Computed values

Calculations on Ag substituting for Rh in RhCo in R-3m (1 in 16) with GGA-PBE yield a unit-cell edge length a of 2.651 Å, a unit-cell edge length c of 12.77 Å, an average distance from the impurity site to the 12 nearest atoms of 2.680 Å and a relative change in volume per atom of 0.860 %.
Experimentally, HfTiO4 (Pbcn) has a density of 7.21 g/cm³. With GGA-PBE, we obtain for hafnium titanate in P$\bar{4}$2$_1$m a unit-cell edge length a of 4.755 Å, a unit-cell edge length c of 6.201 Å, a mass per unit volume of 6.877 g/cm3, a mean nearest-neighbor separation of 1.986 Å and a min. internuclear distance of 1.950 Å.
Calculations on the (100) facet of Ru$_2$GeSi in P2$_1$ (d$_{slab}$ = 4.8 Å) with PET-OMat-S (machine-learned potential) yield a surface energy σ of 1.72 J m⁻².
Calculations on the (10$\bar{1}$0) facet of Ge$_3$Si in P6$_3$mc (13.7-Å-thick slab passivated with hydrogen) with GGA-PBEsol yield a surface energy referenced to the bulk and molecular H$_2$ of 0.294 J m⁻².
Calculations on a neutral Al vacancy in wurtzite AlN in P63mc (36-atom cell) with r²SCAN yield a net spin magnetisation per cell of 3 Bohr magnetons and a maximum site-projected spin moment of 0.460 Bohr magnetons.
With RPBE, we obtain for strontium tin titanium oxide (Sr$_2$SnTiO$_6$) in Fm$\bar{3}$m (remark: doubtful) a m$_e$* of 0.83 mₑ.
Calculations on fergusonite yttrium niobate with GGA-PBEsol yield an average ε$_∞$ of 4.923 and an isotropically averaged refractive index n(λ → ∞) of 2.219.
With MACE-MPA-0 (machine-learned potential), we obtain for InScSiGeO$_7$ in P1 a B$_0$ of 139 GPa.